Compound	Space group	Case	Functional	Remark	Result
Al3 In2 N3 P2	R3m	-	optPBE-vdW	-	volume 16.5 Å³/atom
Ba2SrNa	Pmmm	-	PET-MAD-S 1.6 (machine-learned potential)	doubtful: it relaxed to a cell whose proportions differ from the given one's by over 8%	VRH shear modulus G 5.55 GPa; polycrystalline Young's modulus (Hill) 13.65 GPa; Voigt-Reuss-Hill Poisson ratio ν_VRH 0.229; polycrystalline longitudinal sound velocity 2.328 km s⁻¹; polycrystalline shear wave velocity 1.380 km s⁻¹; Debye temperature from elastic constants 119.8 K
Al3 Ga1 La1	I4mm	-	PET-MAD-S 1.6 (machine-learned potential)	without LO-TO splitting	ω_max(Γ) 341 cm^-1
Ag1 La2 Rh2	P2/m	ε_biax = +2.4% in the (001) plane, all other strains zero	PBEsol	doubtful: it relaxed to a cell whose proportions differ from the given one's by over 8%	DOS near E_F (about ±0.2 eV) 0.638 states/eV per atom; strain energy 14.80 meV atom⁻¹; half-trace of the in-plane stress tensor (compression negative) 4.082 GPa